First-principles data

Eu2Ge4TmZn4 (space group Immm); PBE+U; energy of formation -0.5 eV/atom
NaSbTe2 (space group R-3m); LDA (remark: doubtful: it includes the strain energy of another functional's geometry); energy relative to the P3m1 structure -178.8 meV/atom
CdO6Sn5 (space group Pm); r²SCAN+D3(BJ); mean distance from the Cd site to its 4 nearest neighbours 2.274 Å
AlGa2P3 (space group I-4m2), +2% biaxial (110) strain at constant perpendicular cell length; GFN1-xTB (tight binding); energy relative to the unstrained cell 8.181 meV/atom; mean in-plane stress, positive in tension 2.837 GPa